- CdBa2Te3 (space group Pnma, #62): r²SCAN+rVV10 total magnetic moment per atom 0.00 μB per atom